Computed values

* low-density amorphous InGaZnO₄ (4.75 g/cm³), Zn atom (bonded to 4 O; to 5 O without the defect; 2.53 Å from the defect) at an O vacancy (charge +2; the missing O was bonded to 1 In, 1 Ga and 1 Zn; nearest metals Ga at 2.1 Å, In at 2.5 Å, Zn at 2.5 Å, In at 3.3 Å and Ga at 3.4 Å): LAK on r²SCAN geometries (remark: such values missed their lab check; a learned potential made the glass) quadrupole coupling C_Q of ⁶⁷Zn -16.3 MHz